Crystal  Space group  Method  Result
WCu3O6  Pa-3, No. 205  r²SCAN shifted to the HSE06 gap  E_onset (direct absorption, α = 10/μm) 3.56 eV; absorption coefficient at 589 nm from direct transitions 0.00 per μm; theoretical maximum power conversion efficiency of a 0.5 μm thick solar cell from direct absorption 1.2 %
Pu3ULi4Se8  R-3m, No. 166  DFT-r2SCAN  saturation magnetic polarisation J_s 0.54 T
LaYRu4  R3m  DFT-r2SCAN  cell volume per atom 18 Å^3/atom
CuEuO2  R-3m, No. 166  DFT-HSE06  theoretical band gap 2.0 eV
Lu2CaO4  Cmcm, No. 63  DFT-r2SCAN  formation energy -3.6 eV per atom
Al4CdAs4Se  R3m, No. 160  DFT-r2SCAN  conduction-band effective mass 0.37 mₑ
Ba2PF  P3m1, No. 156  r²SCAN+rVV10  electric field gradient (EFG) V_zz at phosphorus nuclei 1.73 ×10²¹ V/m²; η of the EFG at P 0.00; electric field gradient (EFG) V_zz at fluorine nuclei -1.37 ×10²¹ V/m²; η of the EFG at F 0.00
C17H17N3O4  P1, No. 1  r²SCAN+rVV10  formation energy -0.3 eV per atom